First-principles data

We ran r2SCAN+rVV10 on a slab model of the orthorhombic Pca21 ZrO2 (101) surface (free-standing, 6 cation layers) (P ∥ c, F⁻(ads) on the P+ face and substitutional F_O on the P− face, 1 of each per 37 Å² cell) (remark: not checked against measurements; the bare film is only metastable) and found that its surface charge-pair formation energy E_f with respect to the clean film (per pair, HF in, H2O out, favorable if negative) is -3.872 eV and its IP − IP_bare (each from the bulk valence band edge and averaged over both faces) is 0.76 eV.
When a free-standing HfO2 slab (parent phase: non-polar orthorhombic Pbcn, orientation: (111), cation layers: 5) (2 O removed from each face of the 48 Å² slab cell with 2 F added for each one, indexed using cell edges of 4.9, 5.7 and 5.2 Å) is calculated with r2SCAN+rVV10 (remark: not checked against measurements; the bare film is only metastable), the energy of the exchange reaction between the bare film and HF, evolving H2O, per O replaced by 2 F (negative if exothermic) is -2.657 eV and the IP − IP_bare (each from the bulk valence band edge and averaged over both faces) is 1.32 eV.
When a freestanding (001)-oriented tetragonal Hf0.5Zr0.5O2 (P42/nmc) thin film with a thickness of 6 cation layers (indices in the a, b, c = 3.6, 3.6, 5.2 Å setting, Hf/Zr alternating plane by plane, after adsorption of 4 H2O per side per 26 Å² cell) is calculated with r2SCAN+rVV10 (remark: this method missed its lab check; the bare film is only metastable; it may have no barrier to the lower form; only metastable), the reaction energy per H2O taken up by the bare film (negative if exothermic) is -1.041 eV.
We ran r2SCAN+rVV10 on a free-standing (0001) film of 6 cation layers cut from wurtzite (P63mc) AlN (2×2 cell, with 1 × (N³⁻ added on the positive face and N³⁻ taken off on the negative face) per 33 Å² cell) (remark: not checked against measurements; unsure, as the film's gap is nearly or fully closed in r2SCAN+rVV10; the bare film is only metastable) and found that its energy change relative to the bare film per pair of surface charges added (negative = favorable) is -1.665 eV.